Calculated properties

1. α-MoSi<sub>2</sub> (I4/mmm, #139), W<sub>Mo</sub> defect: r2SCAN (remark: not checked against measurements) trace of the relaxation volume tensor 0.2 Å3, formation energy sensitivity to equibiaxial tensile strain in the (001) plane, ∂E<sub>form</sub>/∂ε -8 meV/%, strain derivative of the defect formation energy under uniaxial tension along [100] -3 meV/%
2. zircon-type HfSiO<sub>4</sub>, v<sub>Hf</sub> defect, N↑ − N↓ equivalent to 1 μB at q = -1 and 0 μB at q = -2: r2SCAN (remark: one charge is never the lowest (negative U); such energies were too low in their lab check) vertical emission energy for recombination of a conduction band electron with the defect in charge state -1 4.31 eV, optical ionization energy (vertical) for hole detrapping from charge -1 1.68 eV
3. the gas-phase dissociative ionization e⁻ + Fe(CO) → Fe⁺ + CO + 2 e⁻: B2GP-PLYP-D3(BJ)//ωB97X-D3(BJ) (remark: not checked against measurements; a ground state's spin is unsure; the neutral has a lower form) minimum energy thermochemically required for the reaction at 0 K 8.11 eV
4. amorphous In-Ga-O with In:Ga = 2:1, Ga atom (neighbours O at 1.83, 1.84 and 1.86 Å; nearest metal Ga at 3.20 Å; 1.77 Å from the defect) with the most spin in its sphere at an O vacancy (charge +1; the missing O was bonded to 1 In and 2 Ga; nearest metals Ga at 1.8 Å, Ga at 2.1 Å, In at 2.3 Å, In at 3.1 Å and In at 3.5 Å): r2SCAN (remark: a learned potential made the glass; it may ionize in a larger cell; this form is never the stable one in HSE06) local s spin magnetization inside the PAW sphere 0.078 electrons, spin-up minus spin-down p occupancy of the atom's PAW sphere 0.086 electrons, local d spin magnetization in the PAW sphere 0.009 electrons
5. gas-phase reaction YCl2(NMe2) → YCl2 + NMe2: a collision-limit estimate on PBE0-D3(BJ) (remark: not checked against measurements) upper bound on log10(k∞/s⁻¹) at 200 °C -19.9, upper bound on log10(k∞/s⁻¹) at 300 °C -13.1, upper bound on log10(k∞/s⁻¹) at 400 °C -8.3
6. amorphous InGaZnO4 of low density (4.75 g/cm³), Ga atom (bonded to 4 O; 3.78 Å from the defect) at interstitial H (charge +1; as a hydroxyl; nearest metals In at 2.5 Å, In at 2.6 Å, In at 2.7 Å, Zn at 2.9 Å and Ga at 3.2 Å): r2SCAN (remark: such values missed their lab check; a learned potential made the glass; the sign means little, as η is near 1) C_Q(⁷¹Ga) 18.8 MHz, asymmetry parameter η of the electric field gradient tensor 0.98
7. gaseous CHBr3, name: tribromomethane: ωB97X-D3(BJ) interatomic distance d(C-H) 1.082 Å, r(C-Br) (center to ligand) 1.915 Å, Br–C–Br angle 111 deg, angle between the C–Br and C–H bonds 108 deg
8. HBr/m-HfO<sub>2</sub>(-111), hydroxylated (terminal OH: 2.3 nm⁻², bridging OH: 2.3 nm⁻², H<sub>2</sub>O: 2.3 nm⁻²), non-dissociative adsorption, θ = 0.76 nm⁻²: ωB97M-V//r2SCAN+rVV10 (remark: not checked against measurements; at best metastable, as a reacted form is lower in r2SCAN+rVV10) adsorption energy (negative if bound) -0.43 eV